First-principles data

formula, symmetry, functional, lowest optical phonon at the zone centre (negative if imaginary) [cm⁻¹], electron-phonon coupling constant λ, electrons' mean free path at 300 K [nm]
Ir7In, #225, PBEsol, 83.45, 0.369, 7.931